{"compound": "Ga1 Nb6 Sn1", "space_group": "Amm2", "method": "r²SCAN", "ε_1 at 633 nm": -0.04, "imaginary dielectric function ε_2(633 nm)": 26}
{"compound": "LaIr2Sn2", "space_group": "P21/m", "method": "r²SCAN", "hyperbolic bandwidth [eV]": 0.00, "average interband dielectric loss factor ε″ over the 800–2500 nm band": 37}
{"compound": "Gd3In", "space_group": "Pm-3m", "method": "r²SCAN", "theoretical electronic band gap [eV]": 0.00}
{"compound": "Cd1 Cs1 F6 Mo1", "space_group": "Imma", "method": "r2SCAN+U", "ΔE_hull [meV atom⁻¹]": 18, "density [g/cm³]": 4.44}